## LaAuGe (P63/mmc)
BEEF-vdW results
density of states within about 0.4 eV of the Fermi energy: 0.557 states/eV per atom

## MnCo₂Bi₃S₆ (#12)
HISS results
density of states within about 0.4 eV of the Fermi energy: 0.184 states/eV per atom
spin polarization P close to the Fermi level: 36.22 %
maximum spin magnetic moment on a single atom: 4.147 Bohr magnetons